| compound | functional | remark | interfacial cleavage energy [J/m2] | adhesion energy W$_{ad}$ (capped at twice the metal's surface energy) [J/m2] | angle of contact [degrees] |
|---|---|---|---|---|---|
| Ca (001)/baddeleyite-structured ZrO$_2$ (−111) | r2SCAN+rVV10 | this method failed its lab check | 1.30 | 1.10 | 0 |